Calculated properties

crystal; symmetry; method; result
TcOsB2; P-6m2; LDA; "attenuation length at a wavelength of 30.4 nm from time-dependent DFT 18.1 nm; attenuation length at a wavelength of 58.4 nm from time-dependent DFT 4.7 nm; 30.4 nm reflectivity calculated with time-dependent DFT 1.19 %; 58.4 nm reflectivity calculated with time-dependent DFT 39.6 %"
LuAuAl; Pnma, no. 62; r²SCAN; "density ρ 11.20 g/cm3; formation energy ΔEcp relative to the most competing phases -76 meV/atom; cohesive energy 4.62 eV/atom; total density of states (TDOS) at EF 0.46 per eV per atom"